First-principles data

LaPd3Pt2 in P6/mmm / PET-OMat-S (machine-learned potential) / ΔEf: -0.6 eV per atom
trigonal BaPb₂Ti₃O₉ (barium lead titanium oxide) in No. 156 / PBE / conduction-band effective mass: 1.57 m₀
cubic Sr2NiWO6 in Fm-3m / r2SCAN (remark: doubtful) / mh* (harmonic average over directions): 0.684 m₀
hcp Ag in P63/mmc, (0001) surface, 4.7 Å film / r2SCAN / surface formation energy: 0.9 J/m²; vs expt.: Ag (Fm-3m): mean surface energy = 1.14 J/m² (crystal-vapor)